Computed values

[r2SCAN+rVV10] FeNiPd7 (Fmm2): magnetization M = 0.73 μ_B/atom
[PBEsol+SOC] monoclinic FeB2O4 (C2/c, #15) (remark: not the ground state): magnetization M = 0.57 μ_B/atom